DFT results

Compound; Case; Functional; Remark; Energy change on reactive adsorption of the gas-phase molecule (negative if exothermic) [eV]
MeSH adsorbed on bare monoclinic ZrO2(-111); coverage 0.75 per nm², reacted: split into CH3S (on Zr) and H (on O), 1 S-H bond opened; r²SCAN+rVV10; "not checked against measurements; other products may be lower"; -1.60